* CsGaSe2-mC16 in C2/c: r²SCAN+rVV10 density 4.50 g/cm³, cohesive energy 3.46 eV/atom
* TlAg(CN)2 in P4/mmm: r2SCAN meta-GGA density 4.82 g/cm³, energy above competing phases 348 meV/atom, cohesive energy 4.62 eV/atom
* tetragonal KClO₄ in I4₁/a, No. 88: r2SCAN meta-GGA density 2.57 g/cm³, energy above competing phases 45 meV/atom, cohesive energy 2.97 eV/atom [experiment: KClO4 (Pnma): density 2.52 g/cm³ (298 K)]
* tetragonal Bi₂CuY in P4/nmm, No. 129: r2SCAN meta-GGA density 9.60 g/cm³, energy above competing phases 97 meV/atom, cohesive energy 3.61 eV/atom, states at Fermi level 0.27 per eV per atom
* KHSO4 in Pna21: r2SCAN meta-GGA density 2.43 g/cm³, energy above competing phases 12 meV/atom, cohesive energy 4.16 eV/atom [experiment: KHSO4 (Pbca): density 2.4 g/cm³ (293 K)]
* rhombohedral CdPbF₆ in R-3, No. 148: r2SCAN meta-GGA density 5.76 g/cm³, energy above competing phases -21 meV/atom, cohesive energy 3.39 eV/atom
* RbAgNiF6 in F-43m: r²SCAN+U density 4.54 g/cm³, energy above competing phases 64 meV/atom
* MnTiN2 in P63mc: r2SCAN meta-GGA density 5.10 g/cm³, energy above competing phases 49 meV/atom, cohesive energy 5.59 eV/atom
* rhombohedral ZnIr₂Ba in R-3m, No. 166: r2SCAN meta-GGA density 12.66 g/cm³, energy above competing phases 154 meV/atom, cohesive energy 4.65 eV/atom, states at Fermi level 0.72 per eV per atom
* monoclinic WCsCl₅ in C2/m, No. 12: r²SCAN+rVV10 density 4.29 g/cm³, energy above competing phases 81 meV/atom, cohesive energy 3.71 eV/atom
* Al(SO4)(OH) in C2/c: r2SCAN meta-GGA density 3.03 g/cm³, energy above competing phases -18 meV/atom, cohesive energy 4.88 eV/atom
* monoclinic Mn₄CoS₈ in C2/m, No. 12: GGA-PBEsol density 4.98 g/cm³, states at Fermi level 0.31 per eV per atom
* Ba2NiOsO6 in Fm-3m: r²SCAN+U density 7.88 g/cm³, energy above competing phases -23 meV/atom, states at Fermi level 0.60 per eV per atom
* RbCl in Pm-3m: r²SCAN+rVV10 density 3.42 g/cm³, energy above competing phases -357 meV/atom, cohesive energy 3.35 eV/atom [experiment: RbCl (Fm-3m): density 2.8097 g/cm³ (single crystal, 259 K), cohesive energy 639 kJ/mol (heats of formation)]
* tetragonal GaSc in P4/mmm, No. 123: r2SCAN meta-GGA density 5.12 g/cm³, energy above competing phases 48 meV/atom, cohesive energy 4.07 eV/atom, states at Fermi level 0.53 per eV per atom
* orthorhombic ZnFeKP₂ in Cccm, No. 66: r2SCAN meta-GGA density 3.57 g/cm³, energy above competing phases 41 meV/atom, cohesive energy 3.25 eV/atom
* tetragonal BeCaSiO₄ in I-4, No. 82: r2SCAN meta-GGA density 2.92 g/cm³, energy above competing phases 25 meV/atom, cohesive energy 6.31 eV/atom
* MgZrNb2N4 in Pnnm: r2SCAN meta-GGA density 6.89 g/cm³, cohesive energy 6.49 eV/atom, states at Fermi level 0.009 per eV per atom
* orthorhombic Ta₅USi₃ in Fmmm, No. 69: GGA-PBE density 13.27 g/cm³, energy above competing phases 119 meV/atom, cohesive energy 7.16 eV/atom, states at Fermi level 1.00 per eV per atom
* MnF3 in I4/m: r²SCAN+U density 3.37 g/cm³, energy above competing phases 7 meV/atom [experiment: MnF3 (triclinic, distorted rhombohedral, P-1): density 3.66 g/cm³ (powder, X-ray diffraction)]
* tetragonal AlBe₂CuS₄ in I-4, No. 82: GGA-PBE density 2.98 g/cm³, energy above competing phases 18 meV/atom, cohesive energy 4.26 eV/atom
* half-Heusler BiPdSc: GGA-PBE density 8.65 g/cm³, cohesive energy 4.28 eV/atom
* rhombohedral AuAg₃S₂ in R-3m, No. 166: r²SCAN+rVV10 density 7.06 g/cm³, energy above competing phases 97 meV/atom, cohesive energy 3.27 eV/atom [experiment: AuAg3S2 (uytenbogaardtite, R-3c): density 8.3 g/cm³]
* Na2ZnV2O7 in P-421m: r2SCAN meta-GGA density 3.14 g/cm³, energy above competing phases 12 meV/atom, cohesive energy 5.08 eV/atom